Calculated properties

Compound; Symmetry; Method; Remark; Direct absorption edge (α = 1 μm⁻¹) [eV]; Calculated absorption onset energy minus bandgap [eV]; Direct absorption edge (α = 10 μm⁻¹) [eV]; Direct-transition absorption coefficient α(589 nm) [per μm]; Theoretical maximum power conversion efficiency of a 0.5 μm thick solar cell from direct absorption [%]
HfZrO4; P21, monoclinic; r2SCAN shifted to the HSE06 gap; -; 6.01; 0.30; 6.26; 0.00; 0.0
NaY(CO3)2; C2/c, monoclinic; r2SCAN shifted to the HSE06 gap; -; 7.02; 0.95; 7.76; 0.00; 0.0
Cs2HgTiS4; Fddd, orthorhombic; r2SCAN+rVV10 shifted to the HSE06 gap; -; 3.63; 0.17; 3.85; 0.00; 0.8
TbAg(C2O4)(SO4)·H2O; C2/m; r2SCAN+rVV10 shifted to the HSE06 gap; 4f levels left out; 4.67; 0.05; 4.86; 0.00; 0.0
Li5Mn6O12; P1, triclinic; r2SCAN+U shifted to the HSE06 gap; -; 3.03; 0.33; 4.50; 0.00; 4.0
C22H16N2O8; P-1, triclinic; r2SCAN+rVV10 shifted to the HSE06 gap; -; 3.23; 0.00; 3.25; 0.00; 2.7
NpCl2F; Cm, monoclinic; r2SCAN+rVV10 shifted to the HSE06 gap; -; 3.62; 0.07; 5.87; 0.00; 0.8
CaReO4I; C2/m, monoclinic; r2SCAN+rVV10 shifted to the HSE06 gap; -; 2.79; 0.12; 3.14; 0.00; 6.8
C6H10ClN3; C2/c, monoclinic; r2SCAN+rVV10 shifted to the HSE06 gap; -; 4.16; 0.08; 4.22; 0.00; 0.0
CaAs2O6; P63/mcm, hexagonal; r2SCAN shifted to the HSE06 gap; -; 6.12; 0.47; 6.52; 0.00; 0.0
Cs4B9Se9; P-1, triclinic; r2SCAN+rVV10 shifted to the HSE06 gap; -; 3.49; 0.16; 3.96; 0.00; 1.3
C8H10Cl2O4Pb2; P21/c, monoclinic; r2SCAN+rVV10 shifted to the HSE06 gap; -; 5.25; 0.30; 5.46; 0.00; 0.0
TbBO3; Ama2; r2SCAN shifted to the HSE06 gap; 4f levels left out; 7.03; 0.79; 7.57; 0.00; 0.0
delafossite AgCoO2; R-3m, rhombohedral; r2SCAN+U shifted to the HSE06 gap; -; 3.53; 0.79; 3.64; 0.00; 0.8
low-temperature Tl3PbBr5; -; r2SCAN shifted to the HSE06 gap with spin–orbit coupling; -; 3.13; 0.03; 3.31; 0.00; 3.2
C12H11Br2NO4; P-1, triclinic; r2SCAN+rVV10 shifted to the HSE06 gap; -; 4.34; 0.08; 4.41; 0.00; 0.0
C11H8IN3O; P-1, triclinic; r2SCAN+rVV10 shifted to the HSE06 gap; -; 3.03; 0.02; 3.22; 0.00; 4.2
C9H25NOPbSi2; P-1, triclinic; r2SCAN+rVV10 shifted to the HSE06 gap; -; 4.47; 0.07; 4.52; 0.00; 0.0
C5H6O7U; P21, monoclinic; r2SCAN+rVV10 shifted to the HSE06 gap; -; 4.61; 0.09; 4.80; 0.00; 0.0
BiCoVO5; P-1, triclinic; r2SCAN+U shifted to the HSE06 gap; -; 3.60; 0.14; 3.86; 0.00; 0.9
CaAgF4; I41/a, tetragonal; r2SCAN shifted to the HSE06 gap; -; 3.10; 0.07; 3.10; 0.00; 1.4
SrCa2O3; P-3m1, trigonal; r2SCAN shifted to the HSE06 gap; -; 5.31; 0.31; 5.51; 0.00; 0.0
AgBiMo4O14; I4, tetragonal; r2SCAN shifted to the HSE06 gap with spin–orbit coupling; -; 4.03; 0.35; 4.60; 0.00; 0.1
Ta2O3(SeO3)2; P21/c, monoclinic; r2SCAN shifted to the HSE06 gap; -; 4.71; 0.05; 4.86; 0.00; 0.0
BiZnO2F; P21/m; r2SCAN+rVV10 shifted to the HSE06 gap; -; 4.69; 0.27; 4.83; 0.00; 0.0
Li2ClF; P4/nmm, tetragonal; r2SCAN shifted to the HSE06 gap; -; 8.08; 0.09; 8.41; 0.00; 0.0
SrZnTeO5; C2/c, monoclinic; r2SCAN shifted to the HSE06 gap; -; 4.04; 0.38; 4.79; 0.00; 0.0
C24H34O2S2; P-1, triclinic; r2SCAN+rVV10 shifted to the HSE06 gap; -; 3.86; 0.07; 3.91; 0.00; 0.1
Hg2Zn2O2(SeO4)2·H2O; Pbcm, orthorhombic; r2SCAN shifted to the HSE06 gap; -; 4.24; 0.87; 5.16; 0.00; 0.1
Rb2TlCl3; Immm, orthorhombic; r2SCAN+rVV10 shifted to the HSE06 gap; -; 4.99; 0.08; 5.02; 0.00; 0.0
CuSiF6·4H2O; P21/c; r2SCAN+rVV10 shifted to the HSE06 gap; -; 6.23; 1.12; 7.29; 0.00; 0.0
C9H14AgN5S3; P63/m, hexagonal; r2SCAN+rVV10 shifted to the HSE06 gap; -; 4.57; 0.25; 5.07; 0.00; 0.0